Simulation summary

crystal & space group & case & functional & remark & result \\
\hline
reaction W(CH3C(CH2)(CH3)N)((CH3)3CN)(N(CH3)2)2* → W((CH3)3CN)(N(CH3)2)2* + CH3C(CH2)(CH3)N* on W(110) & - & - & r2SCAN+rVV10//rev-vdW-DF2 & the same calculation in rev-vdW-DF2 missed its lab check; the barrier may be far too high, as the top wasn't joined to the reactant; no saddle, as the path falls straight to the products & energy barrier of the proposed pathway from the adsorbed reactant 0.57 eV \\
bixbyite (Ia-3) In₂O₃ with a hydroxylated (111) face carrying bridging OH at an areal density of 3.4 nm⁻² & - & surface In atom (bonded to 5 O; 1.5 Å below the adsorbate-free surface's top heavy atom) beside the adsorbed product of the step O-InMe2* + H2O2 → O-InMe(OMe)* + H2O (earlier: InMe3 binds at O-H and loses Me as CH4), adsorption density 0.56 nm⁻² & PBEsol ΔSCF on r2SCAN+rVV10 geometries & its lab check passed, but had no case like this; the product may have lower forms & In 3d5/2 CLS relative to the substrate component 0.49 eV \\
wurtzite BeO & P63mc & Re on Be's site & r²SCAN & - & net atomic charge of Re from Bader analysis, defect charge state -3 -0.81 e; net atomic charge of Re from Bader analysis, defect charge state -4 -1.57 e; net atomic charge of Re from Bader analysis, defect charge state -5 -2.25 e \\
Fe_1 on Hf(0001) & - & - & GGA-PBEsol & functionals disagree on its spin & shortest adatom–Hf bond length at the saddle point of the hop with the lowest activation energy 2.41 Å; transition-state height above the clean surface's topmost atom, for the lowest-barrier hop 1.65 Å; adatom local spin magnetic moment, magnitude, by Hirshfeld analysis at the saddle of the minimum-barrier hop 1.10 Bohr magnetons \\